Computed values

## GaP (gallium(III) phosphide), interstitial He diffusion, path: the lowest for long-range travel, charge 0
r²SCAN results
remark: not checked against measurements
lowest principal value of the saddle's elastic dipole less the ground state's orientation average (positive if it expands the crystal): -2.5 eV
middle principal value of the saddle's elastic dipole less the ground state's orientation average (positive if it expands the crystal): 3.2 eV
highest principal value of the saddle's elastic dipole less the ground state's orientation average (positive if it expands the crystal): 3.2 eV

## Ta (tantalum metal) (Im-3m), Ta-vacancy-assisted migration of Ta-site Co, path: the lowest for long-range travel
RPBE results
remark: the same calculation in PBEsol missed its lab check
lowest principal value of the saddle's elastic dipole less the ground state's orientation average (positive if it expands the crystal): 2.9 eV
middle principal value of the saddle's elastic dipole less the ground state's orientation average (positive if it expands the crystal): 2.9 eV
highest principal value of the saddle's elastic dipole less the ground state's orientation average (positive if it expands the crystal): 5.3 eV

## argutite (germania), Ge-vacancy-assisted migration of Ge-site Zr, path: the lowest for long-range travel along one line, charge -4
GGA-PBEsol results
remark: a rival form or path lies close; not checked against measurements
lowest principal value of the saddle's elastic dipole less the ground state's orientation average (positive if it expands the crystal): -10.7 eV
middle principal value of the saddle's elastic dipole less the ground state's orientation average (positive if it expands the crystal): -2.5 eV
highest principal value of the saddle's elastic dipole less the ground state's orientation average (positive if it expands the crystal): 22.1 eV

## zinc-blende ZnS (F-43m), interstitial Li diffusion, path: the lowest for long-range travel, charge +1
r²SCAN results
remark: not checked against measurements
lowest principal value of the saddle's elastic dipole less the ground state's orientation average (positive if it expands the crystal): -0.9 eV
middle principal value of the saddle's elastic dipole less the ground state's orientation average (positive if it expands the crystal): 1.5 eV
highest principal value of the saddle's elastic dipole less the ground state's orientation average (positive if it expands the crystal): 1.5 eV